Computed values

We ran PBEsol+DMFT on Fe3Co3Ni2 (space group P4mm) and found that its largest screened d-shell local moment in the paramagnetic phase is 2.365 Bohr magnetons and its highest instantaneous on-site magnetic moment of the d electrons is 2.645 Bohr magnetons.
We ran DFT (PBEsol) on PtPdNi2 (space group R-3m) (no spin) and found that its cell length a is 2.656 Å, its c-axis lattice parameter is 50.39 Å, its crystal density is 13.56 g/cc and its mean distance to the closest neighbouring atom is 2.511 Å.
When Ta4ReTe10 (space group Cm, monoclinic) (-1% biaxial strain in the (001) plane) is calculated with HISS, the calculated bandgap energy is 0.00 eV.
When AgAlSiO4 (space group I-4) is calculated with SevenNet-0+D3(BJ) (machine-learned potential), the VRH shear modulus G is 28.32 GPa, the E_VRH is 75.74 GPa, the elastic tensor component C11 is 118.5 GPa, the elastic tensor component C12 is 50.28 GPa, the elastic tensor component C13 is 64.77 GPa and the elastic tensor component C33 is 100.6 GPa.
When Fe2Mn3Pt2Ni (space group Pmm2, orthorhombic) (+3% biaxial strain in the (001) plane, other dimensions held) is calculated with DFT (PBEsol), the mean distance to the closest neighbouring atom is 2.510 Å, the minimum first-shell coordination distance d_min of Pt is 2.635 Å and the longest Pt bond length in the first coordination shell is 3.014 Å.
We ran r2SCAN meta-GGA on RuPd3Ge2Si2 (space group P4mm, tetragonal) (+0.75% biaxial strain in the (001) plane) and found that its magnetic moment is 0.07 Bohr magnetons per atom.
When Na4UO5 (space group I4/m, tetragonal) (+0.75% uniaxial strain along [001]) is calculated with r2SCAN0, the calculated smallest direct gap is 5.119 eV.
When V2MoO8 (space group Cmm2) (+2% biaxial strain in the (010) plane, other dimensions held) is calculated with HSE06 hybrid DFT, the calculated bandgap energy is 2.13 eV.
We ran r2SCAN meta-GGA on uranium diantimonide (space group P4/nmm, tetragonal) (+1.5% uniaxial strain along [110]) and found that its density of states within about 0.4 eV of the Fermi energy is 0.819 states/eV per atom and its maximum local spin moment is 2.102 Bohr magnetons. In experiments on unstrained USb2 (ZrSiS type, P4/nmm), the ordered moment is 1.9 μB (for U).
When VRhCoPt (space group Pmmm) is calculated with DFT-LDA, the ΔHf is -0.38 eV/atom.
We ran HSE06 hybrid DFT on BeZnHg3Te5 (space group Pm) and found that its calculated smallest direct gap is 0.785 eV.
When HgInBr4 (space group P-1, triclinic) is calculated with r2SCAN+rVV10, the ΔHf is -0.98 eV/atom.
We ran r2SCAN meta-GGA on Cd3Mg3S2Se4 (space group P3m1, trigonal) (-3% uniaxial strain along [11-20], other dimensions held) and found that its electron effective mass m* is 0.19 m_0.
We ran PET-OMat-S (machine-learned potential) on ScTiIr2 (space group P4/mmm, tetragonal) and found that its ΔHf is -0.94 eV/atom.
We ran r2SCAN meta-GGA on Nb3Mo2WC2N4 (space group Cm, monoclinic) and found that its volume per atom is 10.6 A^3/atom.
We ran DFT (PBEsol) on Rb2MgIBr3 (space group Immm, orthorhombic) (at 3 GPa) and found that its volume per atom is 32.3 A^3/atom.
When germanium diselenide (space group I-42d, tetragonal) (-0.5% biaxial strain in the (110) plane) is calculated with HISS, the calculated bandgap energy is 2.99 eV. As measured, unstrained GeSe2 (amorphous) has an optical gap of 2.2 eV (optical absorption).
We ran HSE06 hybrid DFT on perovskite potassium nickel trifluoride (space group Pm-3m, cubic) (+1.5% biaxial strain in the (001) plane) and found that its magnetic moment is 0.00 Bohr magnetons per atom.
When Mn4FePtNi4 (space group P4mm, tetragonal) is calculated with PBEsol+SOC, the density of states within about 0.2 eV of the Fermi energy is 0.882 states/eV per atom, the maximum local spin moment is 3.433 Bohr magnetons and the largest single-atom μ_orb (magnitude) is 0.074 Bohr magnetons.
When LiNi5 (space group P-62m, hexagonal) is calculated with MS-PBEl, the magnetic moment is 0.53 Bohr magnetons per atom.
We ran DFT (PBEsol) on HgBe4Se2Te3 (space group R3m, rhombohedral) and found that its calculated bandgap energy is 0.15 eV.
When NbRuCu4 (space group F-43m, cubic) is calculated with DFT (PBEsol), the bulk modulus B0 is 217 GPa.
We ran vdW-DF2 on MgHf4TiNi6 (space group Imm2, orthorhombic) (+1% biaxial strain in the (001) plane) and found that its density of states within about 0.4 eV of the Fermi energy is 0.821 states/eV per atom.
We ran DFT (PBEsol) on CuAu-type copper indium sulfide (+1% uniaxial strain along [110], other dimensions held) and found that its R at 589 nm is 26.01 %, its real part of the complex refractive index at 589 nm is 2.818, its imaginary part of the refractive index at 589 nm is 0.810, its real part of the complex refractive index at 193 nm is 1.839 and its imaginary part of the refractive index at 193 nm is 1.734. Measurements on unstrained CuInS2 (chalcopyrite, I-42d) find a refractive index of 2.6.
When Ag2CuSn2 (space group I4mm) is calculated with vdW-DF-C09, the density of states within about 0.2 eV of the Fermi energy is 0.342 states/eV per atom.
When Cr3Fe (space group P63/mmc, hexagonal) is calculated with MEAM (force field) (remark: without LO-TO splitting), the highest Γ-point phonon frequency is 209 cm⁻¹.
We ran DFT (PBEsol) on AgLiMnAsTe4 (space group I-4, tetragonal) and found that its ΔHf is -0.10 eV/atom.
When V3Co7 (space group C2/m, monoclinic) is calculated with DFT (PBEsol), the volume per atom is 10.6 A^3/atom.
When Ag3SiTe4 (space group I-42m, tetragonal) (on the lattice of Cu3SiTe4) is calculated with TM, the density of states within about 0.2 eV of the Fermi energy is 0.485 states/eV per atom.
We ran MS-PBEl on Pb5SnS5Se (space group Pm, monoclinic) (+1% uniaxial strain along [100]) and found that its calculated bandgap energy is 0.28 eV.
When CsIH6 (space group R-3m, rhombohedral) is calculated with HSE06 hybrid DFT, the ΔHf is 0.74 eV/atom.
We ran r2SCAN meta-GGA on Au3InBi (space group P3m1, trigonal) and found that its volume per atom is 23.2 A^3/atom.